First-principles data

At the PET-OMat-S+D3(BJ) (machine-learned potential) level, ordered Cs0.5K0.5CdAs [P-3m1] (remark: without LO-TO splitting) shows a highest phonon wavenumber at q = 0 (without LO–TO splitting) of 189 cm⁻¹. According to RPA@r2SCAN, YSH [P6_3/mmc] has a formation energy from the elements of -1.82 eV/atom. According to rVV10, Sb3AsS2Se4 [Cm] (remark: doubtful: the gap is so narrow that the bands may be inverted) has an electron band mass of 0.44 m_0. At the PET-OMAD-S (machine-learned potential) level, PtZn3 [Pmm2] shows a bulk modulus of 144 GPa.